Li8GeO6 (P63cm), +3% uniaxial strain along [1-100]
functional: LDA
calculated smallest direct gap: 3.792 eV